Calculated properties

* HfPd2TiW2 in Imm2, uniaxially strained by +2.25% along [010], zero transverse strain: SCAN electronic DOS in a window of about ±0.2 eV centered on the Fermi energy 1.036 states/eV per atom
* Nb2S5 in C2/m: DFT-PBEsol heat of formation -0.63 eV per atom
* SnZrCl6 in R-3, +1.6% uniaxial strain along [0001]: DFT (LDA) calculated lowest direct bandgap 2.071 eV
* BPt2 in P63/mmc, shear strain of +3.38% between the [0001] and [11-20] directions: rev-vdW-DF2 electronic DOS in a window of about ±0.2 eV centered on the Fermi energy 0.593 states/eV per atom, elastic strain energy 0.168 meV per atom, shearing stress 0.261 GPa
* NbP4TaW2 in P-6m2: DFT-r2SCAN heat of formation -0.74 eV per atom
* BiIn2S in R-3m: DFT-PBEsol lowest optical phonon frequency at Γ (imaginary shown as negative) 69.61 cm^-1
* ScAlN2 in P3m1, -1.6% biaxial strain in the (0001) plane: DFT-r2SCAN cell length a 3.252 angstrom, lattice parameter c 10.64 angstrom, volumetric mass density 3.406 g/cc, mean nearest-neighbour distance 1.947 angstrom, smallest first-neighbour distance of scandium 2.018 angstrom, longest Sc bond length in the first coordination shell 2.156 angstrom
* Mn2NiPt9 in P-3m1, +1.6% biaxial strain in the (0001) plane: DFT-PBEsol (remark: without LO-TO splitting) top zone-centre optical mode 218 cm^-1
* 9R-BaO3Ru in R-3m, uniaxially strained by +1.6% along [0001], zero transverse strain: DFT-HSE06 electronic DOS in a window of about ±0.4 eV centered on the Fermi energy 0.366 states/eV per atom, elastic strain energy 2.911 meV per atom, uniaxial stress (+ tensile, − compressive) 4.194 GPa
* Nb6CN5 in R32: AM05 electronic DOS in a window of about ±0.4 eV centered on the Fermi energy 0.333 states/eV per atom
* PtTi3 in Pm-3n, +2% (111) biaxial strain, out-of-plane dimension fixed: HSEsol+SOC electronic DOS in a window of about ±0.2 eV centered on the Fermi energy 0.859 states/eV per atom, elastic strain energy 14.45 meV per atom, ⟨σ∥⟩ (tension positive) 7.151 GPa
* AgPbTeF in P4/nmm, at 3 GPa: DFT-HSE06 calculated lowest direct bandgap 2.231 eV